Computed values

Crystal & Symmetry & Theory & Result \\
\hline
lanthanum(III) selenide (La2Se3) & R-3c & r²SCAN+rVV10 shifted to the HSE06 gap & refractive index at long wavelengths 2.44; electronic permittivity 5.97; refractive index at 589 nm 2.63; birefringence at long wavelengths 0.047; birefringence at 589 nm 0.054; Abbe number 9.7 \\
RbCrGe2Cl8 & P-3 & r²SCAN+U+rVV10 shifted to the HSE06 gap & refractive index at long wavelengths 1.98; electronic permittivity 3.92; refractive index at 589 nm 2.05; birefringence at long wavelengths 0.044; birefringence at 589 nm 0.063; Abbe number 18 \\
Ra2MnNbO6 & I4/mmm & r²SCAN+U shifted to the HSE06 gap & refractive index at long wavelengths 2.20; electronic permittivity 4.85; refractive index at 589 nm 2.28; birefringence at long wavelengths 0.122; birefringence at 589 nm 0.164; Abbe number 18 \\
BaCuTe2O7 & Ama2 & r²SCAN shifted to the HSE06 gap & refractive index at long wavelengths 1.98; electronic permittivity 3.94; refractive index at 589 nm 2.04; birefringence at long wavelengths 0.165; birefringence at 589 nm 0.205; Abbe number 25 \\
LT-zirconium molybdate & - & r²SCAN shifted to the HSE06 gap & refractive index at long wavelengths 1.92; electronic permittivity 3.67; refractive index at 589 nm 1.97; birefringence at long wavelengths 0.018; birefringence at 589 nm 0.018; Abbe number 24 \\
BaNdCuO2(BO3) & P4bm & r²SCAN shifted to the HSE06 gap & refractive index at long wavelengths 2.03; electronic permittivity 4.11; refractive index at 589 nm 2.11; birefringence at long wavelengths 0.257; birefringence at 589 nm 0.350; Abbe number 14 \\
V3SbO9 & Cc & r²SCAN shifted to the HSE06 gap & refractive index at long wavelengths 2.08; electronic permittivity 4.32; refractive index at 589 nm 2.20; birefringence at long wavelengths 0.091; birefringence at 589 nm 0.131; Abbe number 11 \\
TlCu2O4 & C2/c & r²SCAN shifted to the HSE06 gap & refractive index at long wavelengths 2.92; electronic permittivity 8.55; refractive index at 589 nm 3.02; birefringence at long wavelengths 0.594; birefringence at 589 nm 0.924; onset of direct absorption at 1 per μm 1.79 eV \\